Calculated properties

ZrPtGe [F-43m], at 4.5 GPa
functional: DD-r2SCANH
computed E_g: 1.6 eV

tetragonal Sr₂CaAl [P4/mmm]
functional: PBEsol+SOC
computed E_g: 0.0 eV